Simulation summary

compound, space group, theory, E_form [eV/atom]
Zr2VReGe2, P-4m2, DFT-LDA, -0.65